DFT results

[PET-OMat-S (machine-learned potential)] PtZrSe₂Te₂ (space group P-3m1), neutral vacant Pt site, 24-atom cell, chemical potentials of the pure elements (remark: doubtful: it includes the strain energy of another functional's geometry): formation energy E_f = 2.50 eV
[PBEsol] Ga₃Ag₃Mg (space group R-3), neutral antisite Ag on the Mg sublattice, 28-atom cell, chemical potentials of the pure elements: formation energy E_f = 0.65 eV
[HSE06] Pt₂Hf₂S₃Se₅, neutral antisite S on the Pt sublattice in a sheet, 36-atom cell, chemical potentials of the pure elements: formation energy E_f = 3.07 eV
[mBEEF] W₃V₈Hf (space group P3m1), neutral vacant W site (next to 3 Hf, 12 V and 1 W), 36-atom cell, chemical potentials of the pure elements (remark: doubtful: it includes the strain energy of another functional's geometry): formation energy E_f = 5.84 eV